Simulation summary

| crystal | system | method | remark | result |
|---|---|---|---|---|
| noncrystalline SiO2 surface with 4.1 OH per 100 Å² | etch step (*O)2SiF2 + MeOH(g) → (*O)SiF2(OCH3) + *OH (MeOH breaking the Si-O back bond; once the site has reacted with 1 HF), Si site with initial bond lengths Si-F 1.57, 1.58 Å and Si-O 1.59, 1.61 Å, breaking the 1.61 Å bond, 1.45 nm² cell | HSE06-D3(BJ)//r²SCAN+rVV10 with a CCSD(T) cluster correction | r2SCAN+rVV10 missed its lab check on barriers; a higher saddle may lie on the way; one patch of a glass that a learned potential made; one site of one small amorphous model; the surface is metastable, as it has a lower form | activation energy from the adsorbed state 1.73 eV; TS energy relative to isolated reactants 0.89 eV; activation energy of the reverse reaction 1.23 eV |
| non-crystalline Si3N4 with 4.3 surface NH2 and 4.3 surface NH per square nanometer | reaction C2F3O2* + H2 → CF3COOH + H* at a full inhibitor layer of CF3COOH (bound by CF3COOH + NH2* → C2O2F3* + NH3; 3.4 per nm²), cell footprint 1.16 nm² | HSE06-D3(BJ)//r²SCAN+rVV10 | r2SCAN+rVV10 missed its lab check on layers' densities and losses; its edge-sharing tetrahedra may be unusually reactive; one patch of a glass that a learned potential made; the slab has a lower form | activation barrier from the adsorbed state 2.00 eV; ETS relative to the separated reactants 1.88 eV; adsorbed-product state energy with respect to the isolated reactants 0.11 eV; overall energy change of reaction from isolated reactants to isolated products 0.94 eV; desorption energy E_des of the gas-phase product 0.84 eV |
| Si(100)-(2×1), with one H on each dimer atom | etch step (*Si)SiBr3 → *SiBr + SiBr2(g) (SiBr2 leaving; once the site has reacted with 2 HBr), 1.18 nm² cell | HSE06-D3(BJ)//r²SCAN+rVV10 | r2SCAN+rVV10 missed its lab check on barriers; the saddle may be that of another motion | activation barrier 1.44 eV; effective activation energy Ea,eff (largest rise from any state to any subsequent state, desorption included) 1.96 eV |
| Ge(111) covered by 1 ML Cl (one per top Ge atom) | etch step (*Ge)2GeCl2 → the surface without it + GeCl2(g) (GeCl2 leaving; once the site has reacted with 1 HCl), simulation cell with a 1.25 nm² cross-section parallel to the surface | HSE06-D3(BJ)//r²SCAN+rVV10 | r2SCAN+rVV10 missed its lab check on barriers; includes the strain of a crowded layer; its electronic state is in doubt | activation energy Ea 1.17 eV; reverse reaction barrier with the products still adsorbed 0.26 eV; Ea,overall (largest rise from any state to a later one, incl. desorption) 1.58 eV |
| otherwise H-covered Si(001)-2×1, with its top three layers of Ge | reaction Cl* + H* → HCl(g) (recombinative desorption) at the two atoms of one dimer (Ge-Cl and Ge-H), cell cross-section 2.36 nm² parallel to the surface | HSE06-D3(BJ)//r²SCAN+rVV10 | r2SCAN+rVV10 missed its lab check on barriers | reaction barrier 1.81 eV; reverse activation barrier measured from the adsorbed final state 0.07 eV; Ea,overall incl. desorption (largest energy increase from any state to a later one) 2.08 eV |
| non-crystalline Ta2O5 with 4.7 surface OH groups per square nanometer | reaction O-H* + Ru(EtCp)2 → O-Ru(EtCp)* + EtCpH (Ru(EtCp)2 = bis(ethylcyclopentadienyl)ruthenium), cell footprint 1.27 nm² | ωB97M-V//r²SCAN+rVV10 | r2SCAN+rVV10 missed its lab check on barriers; one patch of a glass that a learned potential made; the slab has a lower form | activation barrier from the adsorbed state 1.73 eV; ETS relative to the separated reactants 0.24 eV |
| a-HfO2, surface OH number density = 6.7 per nm² | etch step *Hf + *OH + HCl(g) + H2O(g) → *Hf-Cl + H2O(g) + H2O(g) (HCl turning OH into H2O, with H2O as the proton's relay), simulation cell with a 1.19 nm² cross-section parallel to the surface | r²SCAN+rVV10 | not checked against measurements; no saddle was found; one patch of a glass that a learned potential made; the barrier from the intact adsorbed state is unknown | reaction barrier with respect to the path's starting point 0.00 eV; Ea,overall (largest rise from any state to a later one, incl. desorption) 1.32 eV |
| (0001)-oriented α-Al2O3 with a hydroxylated surface, 15.3 bridge-bonded OH per nm² | reaction O-AlMe2* + H2O → O-AlMe(OH)* + CH4 (co-reactant's ligand exchange; following O-H* + AlMe3 → O-AlMe2* + CH4; the grafted Al is bonded to one O and one OH of the surface), cell cross-section 1.37 nm² parallel to the surface | r²SCAN+rVV10 | this method missed its lab check on barriers | activation energy from the adsorbed state 0.51 eV; ETS relative to separated reactants -0.20 eV; reverse activation barrier measured from the adsorbed final state 1.59 eV |
| Pt(111) with a terrace O coverage of 0.9 nm⁻² | etch step *Pt + *O → PtO(g) (the Pt is an adatom, and takes O from the terrace), simulation cell with a 1.07 nm² cross-section parallel to the surface | rev-vdW-DF2//r²SCAN+rVV10 | not checked against measurements; its electronic state is in doubt | activation energy Ea 0.50 eV |
| non-crystalline InGaZnO4 with 6.9 surface OH per nm² | reaction O-Si(SiCl3)Cl2* + H2O → O-Si(SiCl3)Cl(OH)* + HCl (co-reactant's ligand exchange; following O-H* + Si2Cl6 → O-Si(SiCl3)Cl2* + HCl; the grafted Si is bonded to one O of the surface; SiCl3 = trichlorosilyl), cell cross-section 1.16 nm² parallel to the surface | HSE06-D3(BJ)//r²SCAN+rVV10 | r2SCAN+rVV10 missed its lab check on barriers; one patch of a glass that a learned potential made | activation barrier relative to an intermediate 0.86 eV; ETS relative to separated reactants -0.01 eV; reverse activation barrier with an intermediate as starting state 0.66 eV; Ea,overall incl. desorption (largest energy increase from any state to a later one) 0.86 eV |
| W(110) with a terrace F coverage of 0.9 nm⁻² | etch step *WF4 + *F → WF5(g) (the W is an adatom, and takes F from the terrace), simulation cell with a 1.13 nm² cross-section parallel to the surface | rev-vdW-DF2//r²SCAN+rVV10 | not checked against measurements; a higher saddle may lie on the way | activation energy Ea 0.78 eV; ETS − E_intermediate for the reverse step 0.18 eV |
| AlN(0001) with OH (θ = 0.75) and H2O (θ = 0.25) coadsorbed on separate surface Al atoms | etch step *Al + *OH + HF(g) → *Al-F + H2O(g) (HF turning OH into H2O), simulation cell with a 1.00 nm² cross-section parallel to the surface | RPBE//r²SCAN+rVV10 | not checked against measurements; other bonds change too; the polar slab has an unscreened field; the surface is metastable, as it has a lower form | activation energy from the adsorbed state 0.74 eV |
| clean Ru(0001) surface | reaction Hf(OtBu)4 → C16H35HfO4* + H* (by C-H scission; Hf(OtBu)4 = tetrakis(tert-butoxo)hafnium), cell footprint 1.57 nm² | rev-vdW-DF2//r²SCAN+rVV10 | r2SCAN+rVV10 missed its lab check on barriers | activation barrier from the adsorbed state 0.55 eV; ETS relative to the separated reactants -1.55 eV |
| TiN(111), with a full layer of NH in the places of the next N | reaction N-H* + SiMe3(NMe2) → N-SiMe3* + HNMe2 (first ligand exchange), cell cross-section 0.93 nm² parallel to the surface | rev-vdW-DF2//r²SCAN+rVV10 | r2SCAN+rVV10 missed its lab check on barriers | activation energy from the adsorbed state 2.51 eV; ETS relative to separated reactants 1.93 eV; reverse activation barrier measured from the adsorbed final state 1.62 eV; Ea,overall incl. desorption (largest energy increase from any state to a later one) 2.51 eV |